{"compound": "Hg₃ZnTe₄", "space_group": "No. 38", "system": "at 2 GPa", "method": "PET-OMat-S (machine-learned potential)", "remark": "without LO-TO splitting", "highest Γ-point phonon frequency [cm-1]": 165}
{"compound": "MgZrRuRh", "space_group": "No. 216", "method": "PET-OMat-S (machine-learned potential)", "bulk modulus B0 [GPa]": 147}